Calculated properties

| Formula | Method | Remark | Result |
|---|---|---|---|
| RuAl (110) contact to B6As (10-11) | r²SCAN+rVV10 with HSE06 band edges | this method failed a lab check: a barrier's change between two metals on one substrate | electron barrier height 2.17 eV; hole barrier height 1.22 eV |
| Pt (111) contact to ZnF2 (101) | r²SCAN+rVV10 with HSE06 band edges | this method failed a lab check: a barrier's change between two metals on one substrate | electron barrier height 2.52 eV; hole barrier height 3.63 eV |
| IrO2 on SiGe(001) | r²SCAN with HSE06 band edges | this method failed a lab check: a barrier's change between two nitrides or other such compounds on Si or Ge | electron barrier height 0.740 eV; hole barrier height 0.294 eV |
| Ti (10-10) contact to CaGa4O7 (100) | r²SCAN+rVV10 with HSE06 band edges | this method failed a lab check: a barrier's change between two metals on one substrate | electron barrier height 0.119 eV; hole barrier height 4.37 eV |
| RhSi (100) contact to SnO2 (100), lattice match 3 | r²SCAN+rVV10 with HSE06 band edges | this method failed a lab check: a barrier's change between two metals on one substrate | electron barrier height -0.260 eV; hole barrier height 3.11 eV |
| Hf (10-11) contact to B4C (010) | r²SCAN+rVV10 with HSE06 band edges | this method failed a lab check: a barrier's change between two metals on one substrate | electron barrier height 2.22 eV; hole barrier height 1.57 eV |
| Fm-3m CoSi2(111) on F-43m ZnS(111)A, fit 2 | r²SCAN+rVV10 with HSE06 band edges | this method failed a lab check: a barrier's change between two metals on one substrate | electron barrier height 1.60 eV; hole barrier height 1.80 eV |
| TiIr3 (100) contact to BaZrO3 (100) | r²SCAN+rVV10 with HSE06 band edges | this method failed a lab check: a barrier's change between two metals on one substrate | electron barrier height 0.867 eV; hole barrier height 3.81 eV |
| Hf deposited on BP (001) | r²SCAN with HSE06 band edges | this method failed a lab check: a barrier's change between two contacts on one III–V crystal; this method failed a lab check: a barrier's change between two nitrides or other such compounds on Si or Ge | electron barrier height 0.565 eV; hole barrier height 1.38 eV |
| I4/mmm In(101) on P-3c1 Mg4Nb2O9(0001) | r²SCAN+rVV10 with HSE06 band edges | this method failed a lab check: a barrier's change between two metals on one substrate | electron barrier height 1.89 eV; hole barrier height 3.36 eV |
| Ti(0001) on LiF(001) (rock salt structure) | r²SCAN+rVV10 with HSE06 band edges | - | electron barrier height 4.57 eV |
| Os(0001) on Ti-ended PbTiO3(100) (tetragonal perovskite structure) | r²SCAN+rVV10 with HSE06 band edges | - | electron barrier height 0.618 eV |